| Compound | Symmetry | System | Method | Remark | Result |
|---|---|---|---|---|---|
| Cd4Hg4S5Te3 | Pm | Sb dopant on a Te site (site 1 of 3), on 1 of 6 sublattice sites | HSE03 | doubtful | net spin moment of the cell 0.500 μB; largest spin moment on one atom 0.154 μB |
| bixbyite scandia | - | Sn dopant on a Sc site (site 2 of 2), on 1 of 16 sublattice sites | MGGAC | - | net spin moment of the cell 0.998 μB; largest spin moment on one atom 0.409 μB |
| CaNi4O8 | R-3m | B substituting for O (site 1 of 2), 1 in 16 | r2SCAN meta-GGA | - | net spin moment of the cell 9 μB; largest spin moment on one atom 1.659 μB |
| post-perovskite sodium zinc fluoride | Cmcm | neutral F vacancy (site 2 of 2), 30 atoms/cell | DFT (PBEsol) | - | net spin moment of the cell 0.926 μB; largest spin moment on one atom 0.129 μB |
| YSeF | Pnma | P substituting for Se, 1 in 8 | DFT (PBEsol) | doubtful: the moment doesn't fit the electron count, so bands are partly filled on this k-mesh | net spin moment of the cell 0.778 μB; largest spin moment on one atom 0.198 μB |
| Cd4MgTe6Zn | P3m1 | Sb dopant on a Te site (site 5 of 6), doped with 16.7% antimony | MS-PBEl | doubtful | net spin moment of the cell 0.179 μB; largest spin moment on one atom 0.059 μB |
| cubic calcium metasilicate perovskite | - | Co dopant on a Ca site, doped with 12.5% cobalt | DFT (PBEsol) | - | net spin moment of the cell 3 μB |
| sulphur trioxide (SO3) | P21/c | Cu dopant on a S site, doped with 12.5% copper | MS-PBEl | - | net spin moment of the cell 3 μB; largest spin moment on one atom 1.078 μB |
| ordered Ge1.5Si1.5N4 | P3 | neutral N vacancy (site 6 of 8), 28 atoms/cell | LAK | - | net spin moment of the cell 1 μB; largest spin moment on one atom 0.119 μB |
| wurtzite ZnO | P63mc | Co substituting for Zn, 1 in 24 | HLE16 | - | net spin moment of the cell 3.023 μB; largest spin moment on one atom 2.535 μB |
| Ga3AlSe2S2 | P3m1 | neutral Al vacancy, 32-atom cell | HSE06+D3(BJ) | doubtful | net spin moment of the cell 1 μB |
| Al4As6BIn | P3m1 | Zn dopant on an In site, on 1 of 4 sublattice sites | HSE06 hybrid DFT | doubtful: the k-mesh, or the interpolation on it, may be too coarse | net spin moment of the cell 0.000 μB; largest spin moment on one atom 0.000 μB |
| Al7AsP6 | R3m | neutral Al vacancy (site 7 of 7), 56 atoms/cell | r2SCAN meta-GGA | doubtful: the moment doesn't fit the electron count, so bands are partly filled on this k-mesh | net spin moment of the cell 1.222 μB; largest spin moment on one atom 0.390 μB |
| C3Lu2N6 | R32 | Ge dopant on a N site, on 1 of 18 sublattice sites | vdW-DF2 | - | net spin moment of the cell 1.002 μB; largest spin moment on one atom 0.220 μB |
| wurtzite-stannite CZGS | - | W dopant on a Ge site, on 1 of 4 sublattice sites | r2SCAN+D3(BJ)-ATM | - | net spin moment of the cell 2 μB; largest spin moment on one atom 1.087 μB |
| FeIr4Co3 | C2/m | Ni substituting for Ir, 1 in 16 | r2SCAN meta-GGA | doubtful: the cells may be in different spin or electronic states, so their differences needn't come from the stated change | net spin moment of the cell 36 μB |
| wolframite indium tantalate | - | P dopant on an O site (next to 1 In and 2 Ta), doped with 6.25% phosphorus | DFT (PBEsol) | doubtful: the cell isn't fully relaxed | net spin moment of the cell 1 μB; largest spin moment on one atom 0.360 μB |
| GdSe2Tl | R-3m | Hg dopant on a Tl site, on 1 of 7 sublattice sites | HLE17 | doubtful | net spin moment of the cell 48.25 μB; largest spin moment on one atom 6.552 μB |
| IrYZn4 | F-43m | neutral Ir vacancy, 24 atoms/cell | r2SCAN meta-GGA | doubtful | net spin moment of the cell 1 μB |
| B20 RuGe | P213 | Sn substituting for Ru, 1 in 16 | DFT-LDA | - | net spin moment of the cell 0.055 μB; largest spin moment on one atom 0.006 μB |
| AlAs2Ga5N4 | Cm | neutral As vacancy (next to 2 Al and 2 Ga), 36 atoms/cell | r2SCAN+rVV10 | doubtful | net spin moment of the cell 0.333 μB; largest spin moment on one atom 0.020 μB |
| Ac2MnO2Se2 | P-1 | neutral O vacancy, 28 atoms/cell | r2SCAN meta-GGA | - | net spin moment of the cell 0.000 μB; largest spin moment on one atom 4.229 μB |
| NaLa2TaO6 | R3 | neutral La vacancy (site 1 of 2), 30-atom cell | r2SCAN+SOC | - | net spin moment of the cell 2.99 μB; largest orbital moment on one atom, in size 0.002 μB |
| LiMn3S4F2 | P-3m1 | Sn substituting for Mn (next to 3 F and 3 S), 1 in 9 | HISS | - | net spin moment of the cell 33 μB; largest spin moment on one atom 4.499 μB |